Simulation summary

| crystal | case | theory | remark | E_f(E_F,electrode) relative to molecular N2 and molecular O2 [eV] |
|---|---|---|---|---|
| N on O's site in a stack of monoclinic HfO2(010) between TiN(001) electrodes with 3.7 more O per nm² | 2.1 Å from the outermost atomic plane of the electrode at interface 1, coordinated by 2 Hf and 1 Ti, 9.4×10¹³ cm⁻² | r2SCAN | one site in one model; not checked against measurements | 3.37 |